Q: What does optB88-vdW//r²SCAN+rVV10 give for a full inhibitor layer of pyridine (bound by pyridine → pyridine*) on native oxide of Co metal (wurtzite CoO(0001) model, 5.7 bridging OH groups per nm²) (inhibitor coverage 2.8 nm⁻² (molecules), 1.40 nm² cell) (remark: r2SCAN+rVV10 missed its lab check on layers' densities and losses; the layer with a gap isn't in its best packing; this layer may not form; this method nearly closes the oxide's gap)?
A: The reaction energy of re-inserting the least stable molecule into the layer is -1.68 eV.